First-principles data

CaPd12 [P6/mmm], Co substituting for Pd (10-fold site), 1 in 36 / HISS (remark: doubtful) / total spin moment per cell: 13.34 μB
α-Ta2C [P-3m1] / HSE06 / computed band gap: 0.0 eV [lab value: band gap 0 eV (a metal, no gap)]
ordered Cd0.75Zn0.25S0.75Te0.25 [No. 8], (010) slab, film thickness 10.3 Å / LDA / computed band gap: 1.6 eV
MgHf2In3 [No. 123], (110) slab, film thickness 6.6 Å / r²SCAN (remark: doubtful) / near-Fermi-level density of states (DOS, window half-width ≈ 0.2 eV): 0.724 states/eV per atom
Pt3CuAl6 [No. 156] / PET-OMAD-S (machine-learned potential) / lowest ω_opt(Γ) (< 0 if imaginary): 64.27 1/cm
CrPO5 [Cc], neutral P-on-Cr antisite, 28-atom cell / HSE12 / computed maximum gap around the Fermi energy: 3.449 eV / computed HOMO-LUMO energy gap ΔE_HL: 3.449 eV / total spin moment per cell: 3 μB / maximum site-projected spin moment: 1.138 μB
LaYCo2 [No. 38], (010) slab, film thickness 4.0 Å / r²SCAN (remark: doubtful) / near-Fermi-level density of states (DOS, window half-width ≈ 0.2 eV): 0.674 states/eV per atom
SnNb2MoS8 [No. 156], Bi_Nb (site 2 of 2), 1 of 6 replaced / rVV10 / near-Fermi-level density of states (DOS, window half-width ≈ 0.4 eV): 0.355 states/eV per atom / spin polarization near the Fermi level: -2.30 % / maximum site-projected spin moment: 0.166 μB